First-principles data

At the r²SCAN level, tetragonal Al₂MoO₆ (space group P4₂/mnm, tetragonal) shows a lattice thermal conductivity in its best direction at 300 K by the Boltzmann equation in r2SCAN of 11.97 W/(m K).

According to r2SCAN, for the best-conducting or the mean polarisation, sillenite-type Bi₁₂AlO₂₀ has an energy of the lowest plasmon for the best-conducting or the mean polarisation of 0.57 eV.

According to HSE06+D3, chalcopyrite MgGeAs₂ has a magnetic moment of 0.00 μB per atom.

At the r2SCAN+rVV10 level, the (011) surface of TeSe (space group P1) shows a surface energy of 0.27 J/m².